At the DFT-LDA level, ordered Al1.5In0.5O3 in #146 shows an effective mass of electrons of 0.35 m0.
According to r2SCAN+D3(BJ), SnGeSiN4 in P21/m has an effective mass of electrons of 0.29 m0.
At the r2SCAN meta-GGA level, ordered GaAs0.2Sb0.8 in #8 shows an effective mass of electrons of 0.02 m0.
At the DFT-LDA level, Zn4S2SeTe in Cm shows an effective mass of electrons of 0.10 m0.
At the DFT (PBE) level, ScNbO4 in Pc shows an effective mass of electrons of 2.10 m0.
At the rev-vdW-DF2 level, a sheet of ordered InTe0.5Se0.5 in #12 (2 ML) (remark: doubtful: two programs disagree under rev-vdW-DF2) shows an effective mass of electrons of 0.28 m0.
At the DFT (PBE) level, AlScYN3 in #15 shows an effective mass of electrons of 0.32 m0.
According to DFT (PBE), Mn3MgNa2O8 in #166 has an effective mass of electrons of 1.47 m0.